Computed values

| Formula | Space group | Functional | Remark | Formation energy [eV/atom] |
|---|---|---|---|---|
| Au5Ga2Ge2 (gold gallium germanide) | C2/m | BEEF-vdW | doubtful: it includes the strain energy of another functional's geometry | 0.0 |
| KScTe4 (potassium scandium telluride) | P4/nbm | DFT-LDA | - | -0.9 |
| Nb3AsP2 | Fdd2 | DFT-LDA | doubtful: it includes the strain energy of another functional's geometry | -1.0 |
| ordered Cd0.2Hg0.4Mg0.4S0.8Se0.2 | Imm2 | r2SCAN-L | doubtful: it includes the strain energy of another functional's geometry | -0.7 |
| ordered RuGe0.125Si0.875 | P4/mmm | optB88-vdW | doubtful: it includes the strain energy of another functional's geometry | -0.4 |
| ScTi4In5 intermetallic | P4/mmm | HSE06 hybrid DFT | doubtful: it includes the strain energy of another functional's geometry | -0.3 |
| Ti2ZnAl3 | Cmmm | DFT-LDA | doubtful: it includes the strain energy of another functional's geometry | -0.4 |
| Ag4Zn8Ga intermetallic | Pmm2 | SG4 | doubtful: it includes the strain energy of another functional's geometry | 0.0 |
| RuPt4Pd3 intermetallic | I4/mmm | HSE06 hybrid DFT | doubtful: it includes the strain energy of another functional's geometry | 0.0 |
| In3AsS3 | Cm | r2SCAN meta-GGA | - | -0.6 |
| Hf4Ir4Co4ZnIn3 | P-43m | r2SCAN meta-GGA | doubtful: it includes the strain energy of another functional's geometry | -0.6 |
| GeSSe | P21/c | SevenNet-l3i5+D3(BJ) (machine-learned potential) | - | -0.3 |